Compound, System, Method, Remark, r_min from C to the host [Å], C coordination number
additional C atom in a-TiN, "mean over cells, at the most stable site", r2SCAN, "a most stable site has a host atom moved to another place, and a lower one may have been missed; a learned potential made the glass", 2.05, 5.5